Calculated properties

| Compound | Symmetry | Case | Theory | Result |
|---|---|---|---|---|
| MgAl2PbO6 | P4/mmm | - | MACE-MPA-0 (machine-learned potential) | elastic tensor component C11 215.0 GPa; elastic tensor component C12 106.5 GPa; elastic tensor component C13 102.2 GPa; elastic tensor component C33 210.4 GPa; elastic tensor component C44 -372.0 GPa |
| zinc orthostannate (Zn2SnO4) | Fd-3m | on the lattice of Cd2SnO4 | DFT-PBE | elastic tensor component C11 20.75 GPa; elastic tensor component C12 71.56 GPa; elastic tensor component C44 63.25 GPa |